Within binary-encounter-Bethe (BEB) theory on G0W0 levels//ωB97X-D3(BJ), gaseous SiEt(OMe) (name: ethyl(methoxo)silicon) (remark: not checked against measurements) is found to have a total electron impact ionisation cross-section at 10 eV of 0.401 Å², a total electron impact ionisation cross-section at 12 eV of 0.942 Å², a total electron impact ionisation cross-section at 15 eV of 2.49 Å², a total electron impact ionisation cross-section at 20 eV of 5.75 Å², a total electron impact ionisation cross-section at 30 eV of 10.4 Å² and a total electron impact ionisation cross-section at 50 eV of 13.9 Å².
polar orthorhombic (space group No. 29) Hf0.5Zr0.5O2 co-substituted with Al (6.25% of cation sites) and Ti (3.12% of cation sites) plus compensating O-site vacancies (1.56% of O sites) (relaxed lattice parameters and positions (zero stress), one Zr15Hf14Al2TiO63 SQS, no configurational averaging) was studied in HSE06 (remark: not checked against measurements), where its unit-cell dimension a equals 5.260 Å, its unit-cell parameter b equals 5.010 Å and its c-axis lattice constant equals 5.056 Å.